Calculated properties

At the r²SCAN level, RaTi(PO4)2 (space group C2/m) shows an electron DOS effective mass of 5.0 m_0, a 300 K effective density of conduction-band states NC of 2.8e+20 cm⁻³, an energy offset of the second conduction band from the first of 0.17 eV, a valence-band hole effective mass of 2.7 m_0, a hole density-of-states effective mass of 4.1 m_0 and an effective density of states in the valence band at 300 K of 2.1e+20 cm⁻³.
According to r²SCAN, Lu3B5O12 (space group #53) has an electron DOS effective mass of 1.1 m_0, a 300 K effective density of conduction-band states NC of 2.7e+19 cm⁻³, an energy offset of the second conduction band from the first of 0.15 eV, a valence-band hole effective mass of 7.4 m_0, a hole density-of-states effective mass of 8.6 m_0 and an effective density of states in the valence band at 300 K of 6.3e+20 cm⁻³.
At the r2SCAN+rVV10 level, C22H13ClN2 (space group P-1) shows an electron DOS effective mass of 5.2 m_0, a 300 K effective density of conduction-band states NC of 3e+20 cm⁻³, an energy offset of the second conduction band from the first of 0.18 eV, a valence-band hole effective mass of 3.2 m_0, a hole density-of-states effective mass of 4.9 m_0 and an effective density of states in the valence band at 300 K of 2.7e+20 cm⁻³.
At the r2SCAN+U+rVV10 level, Tl2VBr6 (space group C2/m) shows an electron DOS effective mass of 0.92 m_0, a 300 K effective density of conduction-band states NC of 2.2e+19 cm⁻³, a gap to the next-higher conduction band in the same spin channel of 0.08 eV, an absolute energy difference between the majority- and minority-spin conduction band edges of 1.00 eV, a valence-band hole effective mass of 4.5 m_0 and a hole density-of-states effective mass of 5.1 m_0.
At the r²SCAN level, Ag2CuPdF6 (space group #14) shows an electron DOS effective mass of 8.4 m_0, a 300 K effective density of conduction-band states NC of 6.1e+20 cm⁻³, a gap to the next-higher conduction band in the same spin channel of 0.27 eV, a valence-band hole effective mass of 4.0 m_0, a hole density-of-states effective mass of 5.4 m_0 and an effective density of states in the valence band at 300 K of 3.2e+20 cm⁻³.
According to r²SCAN, MgGe2O5 (space group #15) has an electron DOS effective mass of 0.32 m_0, a 300 K effective density of conduction-band states NC of 4.6e+18 cm⁻³, an energy offset of the second conduction band from the first of 2.99 eV, a valence-band hole effective mass of 3.1 m_0, a hole density-of-states effective mass of 5.5 m_0 and an effective density of states in the valence band at 300 K of 3.2e+20 cm⁻³.
At the r2SCAN+rVV10 level, C14H26N2O10 (space group P1) shows an electron DOS effective mass of 15 m_0, a 300 K effective density of conduction-band states NC of 1.5e+21 cm⁻³, an energy offset of the second conduction band from the first of 0.16 eV, a valence-band hole effective mass of 5.2 m_0, a hole density-of-states effective mass of 6.0 m_0 and an effective density of states in the valence band at 300 K of 3.7e+20 cm⁻³.
According to r2SCAN+rVV10, C6H13NO3 (space group #2) has an electron DOS effective mass of 7.2 m_0, a 300 K effective density of conduction-band states NC of 4.9e+20 cm⁻³, an energy offset of the second conduction band from the first of 0.55 eV, a valence-band hole effective mass of 5.3 m_0, a hole density-of-states effective mass of 8.4 m_0 and an effective density of states in the valence band at 300 K of 6.1e+20 cm⁻³.
At the r2SCAN+rVV10 level, Rb2Cu2SeS (space group #38) shows an electron DOS effective mass of 0.58 m_0, a 300 K effective density of conduction-band states NC of 1.1e+19 cm⁻³, an energy offset of the second conduction band from the first of 0.19 eV, a valence-band hole effective mass of 0.67 m_0, a hole density-of-states effective mass of 2.9 m_0 and an effective density of states in the valence band at 300 K of 1.2e+20 cm⁻³.
At the r2SCAN+U level, CuCoMnO4 (space group #91) shows an electron DOS effective mass of 1.3 m_0, a 300 K effective density of conduction-band states NC of 3.6e+19 cm⁻³, a gap to the next-higher conduction band in the same spin channel of 0.06 eV, an absolute energy difference between the majority- and minority-spin conduction band edges of 1.16 eV, a valence-band hole effective mass of 3.4 m_0 and a hole density-of-states effective mass of 3.7 m_0.
According to r²SCAN, LiCaAlN2 (space group P21/c) has an electron DOS effective mass of 1.8 m_0, a 300 K effective density of conduction-band states NC of 5.9e+19 cm⁻³, an energy offset of the second conduction band from the first of 0.00 eV, a valence-band hole effective mass of 1.5 m_0, a hole density-of-states effective mass of 3.3 m_0 and an effective density of states in the valence band at 300 K of 1.5e+20 cm⁻³.
According to r²SCAN, Cu2MgF8 (space group #14) has an electron DOS effective mass of 3.6 m_0, a 300 K effective density of conduction-band states NC of 1.7e+20 cm⁻³, an energy offset of the second conduction band from the first of 0.00 eV, a valence-band hole effective mass of 4.3 m_0, a hole density-of-states effective mass of 19 m_0 and an effective density of states in the valence band at 300 K of 2e+21 cm⁻³.